First-principles data

Calculations on TaWMo2Si8 in No. 47 with r²SCAN yield a D(E) averaged from about 0.4 eV below to about 0.4 eV above E_F of 0.203 states/eV per atom.
Calculations on TiNbN2 in No. 12 with PBE yield a D(E) averaged from about 0.4 eV below to about 0.4 eV above E_F of 0.430 states/eV per atom.
With LDA, we obtain for Ti5Nb2N7 in No. 12 (C2/m configuration, 38% heteroatomic pairs) a D(E) averaged from about 0.4 eV below to about 0.4 eV above E_F of 0.409 states/eV per atom and a total energy with respect to the C2/m configuration with 48% unlike-atom pairs of 0.490 meV atom⁻¹.
With TPSS, we obtain for HfNbTi2O8 in No. 65 (remark: doubtful) a D(E) averaged from about 0.4 eV below to about 0.4 eV above E_F of 0.318 states/eV per atom and a spin polarization near E_F of 52.07 %.
Calculations on TiMo4Cr3N8 in No. 156 (under 6 GPa) with LDA yield a D(E) averaged from about 0.4 eV below to about 0.4 eV above E_F of 0.549 states/eV per atom.
Calculations on MnAu in No. 221 (in the MnZn lattice) with PBE yield a D(E) averaged from about 0.4 eV below to about 0.4 eV above E_F of 0.595 states/eV per atom, a maximum phonon frequency at Γ (simulation cell) of 254.6 cm^-1 and a highest spin magnetic moment among all atomic sites of 3.522 Bohr magnetons. As measured, unstrained MnAu (phase not stated) has an ordered moment of 4.6 μB (for Mn, neutron diffraction).
With PBEsol, we obtain for Ti4Ni7Ge6 in No. 229 (remark: doubtful) a D(E) averaged from about 0.4 eV below to about 0.4 eV above E_F of 0.888 states/eV per atom.
Calculations on LiMo2O4 in Fd-3m with SCAN yield a D(E) averaged from about 0.4 eV below to about 0.4 eV above E_F of 0.454 states/eV per atom.